{"compound": "Ca2CuMnSi2", "space_group": "Pccm, No. 49", "method": "r²SCAN", "formation energy from the elements [eV atom⁻¹]": -0.45}
{"compound": "FeO2Tl", "space_group": "I-42d, No. 122", "method": "HSE", "calculated energy band gap [eV]": 3.22}
{"compound": "FO3ScSr2", "space_group": "P4/nmm, No. 129", "method": "r2SCAN+rVV10", "calculated density [g/cc]": 4.58, "energy relative to the most stable decomposition products [meV per atom]": 23, "E_coh [eV atom⁻¹]": 6.13}
{"compound": "Cs2GdO4Tl", "space_group": "P2_1, No. 4", "method": "r²SCAN", "calculated density [g/cc]": 6.24, "energy relative to the most stable decomposition products [meV per atom]": 64, "E_coh [eV atom⁻¹]": 4.25}
{"compound": "F4O4P2Sr", "space_group": "P4/nbm, No. 125", "method": "r2SCAN+rVV10", "calculated density [g/cc]": 3.09, "energy relative to the most stable decomposition products [meV per atom]": -13, "E_coh [eV atom⁻¹]": 5.14}
{"compound": "Cl5MgMn3N", "space_group": "P2_1/m, No. 11", "method": "r2SCAN+U+rVV10", "net magnetization [μB per atom]": 0.00}
{"compound": "Bi2CuO2I3", "space_group": "C2221", "method": "r2SCAN+rVV10", "calculated density [g/cc]": 7.52, "energy relative to the most stable decomposition products [meV per atom]": 58, "E_coh [eV atom⁻¹]": 3.22}
{"compound": "CuEuFTe", "space_group": "P4/nmm, No. 129", "method": "HSE", "calculated energy band gap [eV]": 2.18}
{"compound": "C6Cl6O2", "space_group": "C2/c, No. 15", "method": "r2SCAN+D4", "mean atomic volume [Å3/atom]": 18.9}
{"compound": "Rb2Mg(CO3)2", "space_group": "R-3m", "method": "r²SCAN", "bulk modulus [GPa]": 55}
{"compound": "K2Li4Te3", "space_group": "I4/mmm, No. 139", "method": "r²SCAN", "formation energy from the elements [eV atom⁻¹]": -1.24}
{"compound": "Ga2Sn2Sr3", "space_group": "Immm, No. 71", "method": "r²SCAN", "mean atomic volume [Å3/atom]": 31.0}
{"compound": "Na2O2", "space_group": "Immm, No. 71", "method": "derived from G0W0 with the Bethe-Salpeter equation (from r2SCAN)", "calculated absolute offset of the optical energy gap from 3.9 eV [eV]": 0.54}
{"compound": "H4Th2Zn", "space_group": "I4/mcm, No. 140", "method": "r2SCAN+D4", "formation energy from the elements [eV atom⁻¹]": -0.50}
{"compound": "Ga2Sc", "space_group": "P6/mmm, No. 191", "method": "r²SCAN", "formation energy from the elements [eV atom⁻¹]": -0.61}
{"compound": "CrNaP2S6", "space_group": "C2/c, No. 15", "method": "r2SCAN+rVV10", "calculated density [g/cc]": 2.51, "energy relative to the most stable decomposition products [meV per atom]": 34, "E_coh [eV atom⁻¹]": 3.73}
{"compound": "Ir3RhS6", "space_group": "R3, No. 146", "system": "compare: mixture", "method": "LDA", "V_LDA [Å3/atom]": 15.74, "LDA formation energy [eV atom⁻¹]": -0.546}
{"compound": "LaInTe2", "space_group": "R-3m", "method": "HSE", "net magnetization [μB per atom]": 0.00}
{"compound": "Eu2H7Rb3", "space_group": "I4/mmm, No. 139", "method": "GGA-PBE", "formation energy from the elements [eV atom⁻¹]": -0.29}
{"compound": "AuRbSe2", "space_group": "Pmmm, No. 47", "method": "HSE", "net magnetization [μB per atom]": 0.00}
{"compound": "HfNi2S4", "space_group": "C2/m, No. 12", "method": "r2SCAN+rVV10", "largest atomic magnetic moment [μ_B]": 1.31, "volume magnetization μ0M [T]": 0.00, "E(lowest non-FM order) − E(FM) [meV per magnetic atom]": -72}
{"compound": "Cu2Y", "space_group": "P6/mmm, No. 191", "system": "(10-11) slab", "method": "r²SCAN", "work function [eV]": 3.49}
{"compound": "RuIrF6", "space_group": "R-3", "method": "r²SCAN", "bulk modulus [GPa]": 60}
{"compound": "CsTlPdF6", "space_group": "F-43m", "method": "r2SCAN+rVV10", "formation energy from the elements [eV atom⁻¹]": -2.09}